Simulation summary

formula & space group & system & theory & remark & result \\
\hline
silicon (Si) & #194 & I_1 stacking fault on (0001) & r2SCAN & - & excess volume per unit fault area, ΔV/A -0.027 Å \\
cadmium sulfide (CdS) & #186 & I2-type BSF on (0001), biaxially stretched by 2% in the plane & r2SCAN & - & excess volume per unit fault area, ΔV/A 0.024 Å; electron potential-energy step across the fault, towards the cation face -0.128 eV \\
SiC & P63mc & double Shockley stacking fault (6,2) on (0001), 4H polytype, Zhdanov numbers counted towards the Si face, with 10×10²⁰ free holes per cm³ & r2SCAN & - & excess volume per unit fault area, ΔV/A -0.018 Å \\
gallium nitride (GaN) & #186 & IDB* configuration of the (101̄0) inversion domain boundary, n-type, carrier concentration 2×10²⁰ cm⁻³ & r2SCAN & - & excess volume per unit fault area, ΔV/A 0.045 Å \\
(111) intrinsic SF in a zincblende Cd₀.₇₅Mg₀.₂₅Te mixed crystal with randomly distributed alloy atoms & - & unsegregated & r2SCAN & - & fault-normal dilatation 0.014 Å \\
indium nitride (InN) & #186 & I2-type BSF on (0001), normal strain of +3% across the plane (positive = tensile), σ_⊥ held at the resulting value and its work included & r2SCAN & - & excess volume per unit fault area, ΔV/A 0.029 Å; electron potential-energy step across the fault, towards the cation face -0.137 eV \\
zinc selenide (ZnSe) & #216 & intrinsic SF on (111), in a short simulation cell & r2SCAN & - & excess volume per unit fault area, ΔV/A 0.021 Å \\
aluminum phosphide (AlP) & #216 & four-layer ABAB-stacked (hexagonal) inclusion on (111), both boundaries taken together & r2SCAN & - & excess volume per unit fault area, ΔV/A 0.04 Å; electron potential-energy step across the fault, towards the cation face 0.133 eV \\
yttrium (Y) & #194 & extrinsic stacking fault (ESF) on (0001) & r2SCAN & rough & excess volume per unit fault area, ΔV/A 0.18 Å \\
the I2 stacking fault on (0001) in a random wurtzite Al0.5In0.5N alloy & - & without segregation & r2SCAN & one plane may not have kept its fault & fault-normal dilatation 0.031 Å \\
beryllium oxide (BeO) & #186 & IDB* configuration of the (101̄0) inversion domain boundary, 2% biaxial compressive strain in the plane & r2SCAN & - & excess volume per unit fault area, ΔV/A 0.028 Å \\
aluminum nitride (AlN) & #216 & coherent twin boundary with (111) as the twin plane, twinned by rotation, polarity preserved & r2SCAN & - & excess volume per unit fault area, ΔV/A -0.022 Å; electron potential-energy step across the fault, towards the cation face 0.249 eV \\